Calculated properties

HSE06 on r2SCAN geometries predicts that interstitial F at the core of the basal 90° Shockley partial dislocation with Si core atoms in SiC (silicon carbide) (P6₃mc) (4H polytype, Burgers vector 1/3⟨1-100⟩, line along ⟨11-20⟩, glide plane (0001), core structure: glide set, with the double-period reconstruction, one defect per 12.3 Å of line) (remark: not checked against measurements) has a ground-state charge of the core-segregated defect with E_F at the middle of the band gap of 1 e, an equilibrium charge state q in the bulk for E_F = E_VBM + E_g/2 of -1 e, a core-site defect level (+1/-1) above bulk E_v of 2.07 eV and a (+1/-1) transition level above the bulk valence band maximum for the defect in bulk material of 0.96 eV.